DFT results

With r2SCAN+rVV10, we obtain for a surface Ge atom (bonded to 2 Ge, and to 2 O of the adsorbate; 3.6 Å below the adsorbate-free surface's top heavy atom) beside reacted RuO4 (inserted into a surface bond) on Ge(100)-(2×1):Cl with Cl–Ge–Ge–Cl dimers (coverage 0.78 per nm²) (remark: other products may be lower) a shortest Ge-Ge bond distance of 2.38 angstrom, a longest Ge–Ge bond length of 2.50 angstrom, a shortest surface–adsorbate Ge–O distance of 1.81 angstrom and a longest Ge–O bond length to the adsorbate of 1.86 angstrom.